With PBE, we obtain for hexagonal Zr5Ge3C (space group P63/mcm, No. 193) a heat of formation of -0.88 eV atom⁻¹.

Calculations on K2HgSnTe4 (space group I-42m) with HSE06 yield a heat of formation of -0.67 eV atom⁻¹.

With r2SCAN, we obtain for tetragonal CrFeNi2 (space group P42/mmc, No. 131) a signed distance to the hull of all other phases (positive above) of 93 meV atom⁻¹ and a DOS at the Fermi level of 0.80 per eV per atom.

With r2SCAN+rVV10, we obtain for AuGaSe2 (space group Cc) a magnetic moment of 0.00 μB per atom.

With r2SCAN, we obtain for orthorhombic YNi4CuSi3 (space group Cmcm, No. 63) a mean atomic volume of 13.4 Å^3/atom.

As measured, Mg3Bi2 (P-3m1) has a formation enthalpy of -155 kJ/mol (La2O3 type (D5_2), 298 K). Calculations on trigonal trimagnesium dibismuthide (Mg3Bi2) (space group P-3m1, No. 164) with HSE06+D3 yield a heat of formation of -0.32 eV atom⁻¹.

Calculations on tetragonal TiNi8Ga (space group P4/m, No. 83) with r2SCAN+rVV10 (remark: the magnetic order is undecided) yield a maximum local moment m_max of 0.43 Bohr magnetons, a net magnetization of 0.27 T, a magnitude of the spin polarisation P at the Fermi energy of 54 % and an energy gain of the FM state over the most stable alternative spin configuration of 1.6 meV per magnetic atom.

Calculations on tetragonal thallium hafnium bromide (Tl2HfBr6) (space group P4/mnc, No. 128) with HSE06 yield a calculated direct band gap of 4.15 eV and a calculated band gap in the presence of spin-orbit coupling of 3.90 eV.

With r2SCAN+D4, we obtain for rhombohedral LiAuCl2 (space group R-3m, No. 166) a crystal density of 5.45 g/cc and a signed distance to the hull of all other phases (positive above) of 24 meV atom⁻¹.

With r2SCAN, we obtain for Pa2GeAsTe2 (space group P42/mmc) a calculated band gap of 0.00 eV.

Calculations on PbLu2Se4 (space group Cmcm) with HSE06+D3 yield a magnetic moment of 0.00 μB per atom.

With G0W0 from r2SCAN (with r2SCAN's spin-orbit coupling added), we obtain for β-K2SO4-type dibarium silicate a calculated smallest direct gap from G0W0 with spin-orbit coupling of 7.47 eV and a calculated energy of the minimum direct gap above Eg in G₀W₀ with SO coupling of 0.00 eV.